zirconium dodecaboride (100) deposited on antimony triiodide (0001) was studied in r2SCAN+rVV10 with HSE06 band edges (remark: this method failed a lab check: a barrier's change between two metals on one substrate), where its electron barrier equals 0.397 eV and its hole barrier equals 1.79 eV.
Within r2SCAN+rVV10 with HSE06 band edges, hafnium (0001) deposited on cubic lanthanum aluminate (110) (remark: this method failed a lab check: a barrier's change between two metals on one substrate) is found to have an electron barrier of 0.316 eV and a hole barrier of 4.55 eV.